DFT results

formula	system	functional	remark	result
Hf0.5Zr0.5O2:Ti (Pca2₁, Ti on 12.5% of cation sites)	(111) film, -2% biaxial strain, one Hf14Zr14Ti4O64 SQS	r²SCAN+rVV10	-	volume per cation site 32.11 Å³; mean polar displacement of the anions from their fluorite sites 0.300 Å; mean in-plane stress (positive if tensile) -8.2 GPa
clean Rh(111) single-crystal surface	ordered monolayer of the carboxylic acid C5H10O2 (R-COOH → RCOO* + ½ H2, R = butyl)	optB88-vdW on rev-vdW-DF2 geometries	not checked against measurements; a small difference, which magnifies errors	reaction energy per added molecule (on going from 4.02 to 4.60 per nm², negative if favourable) -1.6 eV; reaction energy per added molecule (on going from 4.60 to 5.36 per nm², negative if favourable) -1.1 eV
amorphous Ga-Zn oxide (Ga:Zn = 5:1)	O atom (of a hydroxyl; neighbours Ga at 1.94 Å (which has 3 O), Ga at 2.03 Å (6 O), Zn at 2.10 Å (5 O); H at 1.019 Å; 1.02 Å from the defect) at interstitial H (charge -1; as a hydroxyl; nearest metals Zn at 2.5 Å, Ga at 2.5 Å, Ga at 2.6 Å, Ga at 2.6 Å and Ga at 2.8 Å)	r2SCAN	such values missed their lab check; a learned potential made the glass; metals trap two of the electrons	quadrupole coupling C_Q of ¹⁷O 4.29 MHz; field-gradient asymmetry η 0.56
bare hexagonal La2O3(0001)	band of the symmetric Si-C stretch of CH3 bonded to Si (one mode per cell) at the reacting site after the step SiMe3(NMe2) → SiMe3* + NMe2*, 1.2 nm² cell	r²SCAN+rVV10	not checked against measurements; the product may have lower forms	infrared intensity (per cell, field normal to the surface) 0.2 km/mol
clean β-Si3N4(10-10) surface	Cl atom (bonded to Si, and to Si of the surface) of intact adsorbed SiMe3Cl, surface concentration Γ = 0.76 nm⁻²	r²SCAN+rVV10	at best metastable, as a reacted form is lower	bond length Cl-Si 2.26 Å; bond length Cl-Si (to the surface) 2.25 Å; height above the adsorbate-free surface's top heavy atom 2.5 Å
unsaturated As bond with As, Ga and In back-bonds, one each, near the interface of Al2O3 on As-terminated In0.5Ga0.5As(001)	1.4 Å into the In0.5Ga0.5As from interface 2, the lower As-terminated (001) face of In0.5Ga0.5As against Al2O3, total charge 0, reaction: among the atoms of As-H + HCl, a step that breaks As-H, As-H and Ga-As and forms As-As and H-H	r2SCAN	one path at one site in one model; a more direct path may be much lower; only H's modes are counted, with one too many at the saddle; not checked against measurements	zero-point correction to the forward barrier (with hydrogen) -0.074 eV; zero-point correction to the forward barrier (with deuterium) -0.053 eV; zero-point correction to the reverse barrier (with hydrogen) -0.033 eV; zero-point correction to the reverse barrier (with deuterium) -0.024 eV; zero-point correction to the reaction energy (with hydrogen) -0.041 eV; zero-point correction to the reaction energy (with deuterium) -0.029 eV
uncovered (111) face of copper	C atom (in C8H13Pt; bonded to 3 H and Pt; one of 2 alike) of the adsorbed product of the step Pt(MeCp)Me3 → Pt(MeCp)Me2* + Me*, surface concentration Γ = 1.14 nm⁻²	r²SCAN ΔSCF on r²SCAN+rVV10 geometries	not checked against measurements; the product may have lower forms	core-level C 1s binding-energy shift (relative to C bonded to 3 H and Pt in gaseous Pt(MeCp)Me3, after adding the adsorbate-free surface's work function) -0.54 eV; initial-state part of the C 1s shift (relative to C bonded to 3 H and Pt in gaseous Pt(MeCp)Me3, after adding the adsorbate-free surface's work function) 1.58 eV; final-state (screening) part of the C 1s shift (relative to C bonded to 3 H and Pt in gaseous Pt(MeCp)Me3, after adding the adsorbate-free surface's work function) -2.12 eV
gas-phase ligand exchange MoO2(acac)2 + SiH2I2 → MoO2(acac)I + SiH2IOC(CH3)(CHC(CH3)(O))	acac: acetylacetonate	ωB97M-V//ωB97X-D3(BJ)	not checked against measurements; a far lower saddle may exist	activation enthalpy at 298 K (from separated reactants, singlet path) 25.9 kJ/mol
oxidation of the Si-Si bond in the SiH3-SiH3 cluster (a model for silicon) by Cl2 in aqueous medium	microsolvated by 3 additional waters, 1 mol/L etchant, concerted oxidation	ωB97M-V/SMD//B3LYP-D4	this method missed its lab check	gas-phase electronic part of the Gibbs energy barrier at 25 °C 38.8 kJ/mol; continuum solvation part of the Gibbs energy barrier at 25 °C 10.1 kJ/mol; zero-point part of the Gibbs energy barrier at 25 °C 4.9 kJ/mol; thermal enthalpy part of the Gibbs energy barrier at 25 °C 1.8 kJ/mol; entropic (-TΔS) part of the Gibbs energy barrier at 25 °C 43.3 kJ/mol
Ni(CH2CHCH2)Cp adsorbed on Si-terminated NiSi2(111) precovered with 15.6 Ni per nm²	1.15 nm² surface supercell	optB88-vdW//rev-vdW-DF2	the same calculation in rev-vdW-DF2 missed its lab check on clean surfaces	formation energy (against Ni(CH2CHCH2)Cp(g)) -2.30 eV
amorphous As2Se3	one NH3 molecule	transition-state theory on r²SCAN+rVV10	not checked against measurements; a learned potential made the glass; may hold only below about 10^4 Pa; uncertain by an order of magnitude or more; a real film may be far more permeable; in some cells one of the path's saddles is unconfirmed, so the barrier may be too low, or a lower path may be missing	log10 of the permeability in mol/(m s Pa) (dilute gas, 25 °C, median over 5 cells) -22.7
initially bare Ag(111), after adsorbing 10.4 S per nm²	0.86 nm² cell	r²SCAN+rVV10	a rebuilt layer, which a real surface needn't reach; this method missed its lab check on level shifts	work function 5.24 eV; change in work function from the unmodified surface 0.73 eV